Calculations on the recoil ejection of NH3 from the surface of (100) surface of TiN, initially bare, with 22.4 hydrogen atoms added per square nanometer (1.163 eV of recoil energy imparted along the outward normal to the entire NH$_{3}$ moiety, attached via 1 N–Ti bond with its N lying 0.64 Å beneath the topmost atom, 0.71 nm² simulation cell, 0 K, single run) with r²SCAN molecular dynamics (remark: may be off, as the trajectory didn't conserve energy well) yield a backward pull on the NH$_{3}$ unit 14.8 fs into the trajectory of 0.91 eV/Å, a backward pull on the NH$_{3}$ unit 34.3 fs into the trajectory of 0.50 eV/Å, a backward pull on the NH$_{3}$ unit 59.8 fs into the trajectory of 0.18 eV/Å, a backward pull on the NH$_{3}$ unit 88.3 fs into the trajectory of 0.06 eV/Å and a backward pull on the NH$_{3}$ unit 119.8 fs into the trajectory of 0.04 eV/Å.